DFT results

crystal & case & theory & remark & n-type SBH (polarization away from the interface) [eV] & electron barrier height for polarization directed toward the interface [eV] & hole barrier Φh at the interface with negative bound polarization charge [eV] & φBp at the interface where P points from the film into the electrode [eV] \\
\hline
ferroelectric Pca2_1 HfO2(001) film sandwiched between V(110) electrodes under short-circuit conditions & 8 cation planes thick, bcc V strained to fit the film, abrupt single-domain model, polarization counted from cubic fluorite & PBEsol with a finer k-mesh on r²SCAN+rVV10 geometries & the same calculation in HSE06 missed its lab check & 1.15 & 0.86 & 3.22 & 3.51 \\
a shorted capacitor of wurtzite Al0.67Sc0.33N (0001) between Ti(0001) electrodes & 8 cation planes thick, ordered alloy with zigzag chains of the rarer cation, hcp Ti strained to fit the film, single domain & spin-polarized r²SCAN+rVV10 on geometries relaxed without spin & the same calculation in HSE06 missed its lab check; an electrode reconstructed; an interface reacted & 0.85 & 1.13 & 2.39 & 2.11 \\
Al(111)/wz-Al0.67Sc0.33N(0001)/Al(111) heterostructure under short-circuit conditions & 8 cation planes thick, ordered alloy with zigzag chains of the rarer cation, fcc Al strained to fit the film, abrupt single-domain model & self-consistent HSE06 on r²SCAN+rVV10 geometries & the same calculation in HSE06 missed its lab check; an electrode reconstructed; a hybrid is unreliable in the metal & 1.32 & 1.48 & 2.94 & 2.78 \\
ferroelectric Pca2_1 Hf0.5Zr0.5O2(001) film sandwiched between V(110) electrodes under short-circuit conditions & 8 cation planes thick, ordered alloy, bcc V strained to fit the film, abrupt single-domain model, polarization counted from cubic fluorite & spin-polarized r²SCAN+rVV10 on geometries relaxed without spin & the same calculation in HSE06 missed its lab check & 1.06 & 0.55 & 3.54 & 4.06 \\
MFM capacitor at 0 V (ferroelectric: Pca21 Hf0.5Zr0.5O2 (001), both electrodes: Rh (001)) & 8 cation planes thick, ordered alloy, fcc Rh strained to fit the film, abrupt single-domain model, polarization counted from cubic fluorite & r²SCAN+rVV10 & the same calculation in HSE06 missed its lab check; the electrode is strained by up to 6.2%; an electrode reconstructed & 2.25 & 2.65 & 2.35 & 1.96 \\
ferroelectric Pca2_1 Hf0.5Zr0.5O2(001) film sandwiched between Ir(111) electrodes under short-circuit conditions & 8 cation planes thick, ordered alloy, fcc Ir strained to fit the film, abrupt single-domain model, polarization counted from cubic fluorite & PBEsol on r²SCAN+rVV10 geometries & the same calculation in HSE06 missed its lab check; the electrode is strained by up to 6.7% & 2.50 & 2.60 & 1.57 & 1.47 \\
a shorted capacitor of wurtzite AlN (0001) between W(110) electrodes & 8 cation planes thick, bcc W strained to fit the film, abrupt single-domain model & TASK on r²SCAN+rVV10 geometries & the same calculation in HSE06 missed its lab check & 2.85 & 3.75 & 3.18 & 2.29 \\
tetragonal-phase (P4mm) PbZr0.5Ti0.5O3(001) with NiO2-terminated LaNiO3(001) top and bottom contacts shorted together & 17 cation planes thick, ending in PbO, ordered alloy, cubic perovskite LaNiO3 strained to fit the film, abrupt single-domain model & spin-polarized r²SCAN+rVV10 on geometries relaxed without spin & the same calculation in HSE06 missed its lab check; the electrode is strained by up to 5.1%; sensitive to spin; carriers spilled into the film in r2SCAN+rVV10, so barriers and fields reflect a pinned band edge, not the interface & 3.09 & 1.87 & -0.27 & 0.95 \\
ferroelectric Pca2_1 HfO2(001) film sandwiched between W(110) electrodes under short-circuit conditions & 8 cation planes thick, bcc W strained to fit the film, abrupt single-domain model, polarization counted from cubic fluorite & HSE06 band edges on the r²SCAN+rVV10 line-up & this method missed its lab check & 2.38 & 2.66 & 3.79 & 3.50 \\
a shorted capacitor of wurtzite GaN (0001) between Ta-ended TaN(111) electrodes & 8 cation planes thick, rock-salt TaN strained to fit the film, single domain & self-consistent HSE06 on r²SCAN+rVV10 geometries & the same calculation in HSE06 missed its lab check; an interface reacted; a band edge is near the Fermi level in r2SCAN+rVV10, so carriers may spill into the film; in GaN, electron barriers came out too high and hole barriers too low; a hybrid is unreliable in the metal & 0.87 & 0.55 & 2.40 & 2.72 \\
wurtzite-type Ga0.67Sc0.33N(0001) capacitor with N-terminated TiN(111) electrodes at zero bias & 8 cation planes thick, ordered alloy with zigzag chains of the rarer cation, rock-salt TiN strained to fit the film, abrupt single-domain model & HSE06 band edges on the r²SCAN+rVV10 line-up & this method missed its lab check & 3.19 & 2.58 & 1.09 & 1.70 \\
short-circuited Hf(0001)/wurtzite Al0.75Sc0.25N(0001)/Hf(0001) capacitor & 8 cation planes thick, ordered alloy with zigzag chains of the rarer cation, hcp Hf strained to fit the film, single domain & HSE06 band edges on the r²SCAN+rVV10 line-up & this method missed its lab check; an interface reacted & 1.37 & 2.17 & 3.73 & 2.92 \\
shorted MIM structure with VN(001) plates and a (001)-oriented P4mm BaTiO3 insulator & 17 cation planes thick, ending in TiO2, rock-salt VN strained to fit the film, abrupt single-domain model & r²SCAN+rVV10 & the same calculation in HSE06 missed its lab check; carriers spilled into the film in r2SCAN+rVV10, so barriers and fields reflect a pinned band edge, not the interface & -0.11 & -0.21 & 2.33 & 2.43 \\
a shorted capacitor of wurtzite AlN (0001) between N-ended WN(0001) electrodes & 8 cation planes thick, NiAs-type WN strained to fit the film, abrupt single-domain model & HSE06 band edges on the r²SCAN+rVV10 line-up & this method missed its lab check; an electrode reconstructed; sensitive to spin & 4.13 & 4.24 & 1.55 & 1.44 \\
Ir(111)/wz-Zn0.67Mg0.33O(0001)/Ir(111) heterostructure under short-circuit conditions & 8 cation planes thick, ordered alloy with zigzag chains of the rarer cation, fcc Ir strained to fit the film, abrupt single-domain model & PBEsol with a finer k-mesh on r²SCAN+rVV10 geometries & the same calculation in HSE06 missed its lab check; a band edge is near the Fermi level in r2SCAN+rVV10, so carriers may spill into the film & -0.24 & 0.63 & 1.85 & 0.98 \\
Ag(110)/wz-AlN(0001)/Ag(110) heterostructure under short-circuit conditions & 8 cation planes thick, fcc Ag strained to fit the film, abrupt single-domain model & PBEsol on r²SCAN+rVV10 geometries & the same calculation in HSE06 missed its lab check; the electrode is strained by up to 7.0%; an electrode reconstructed & 3.39 & 2.11 & 0.80 & 2.07 \\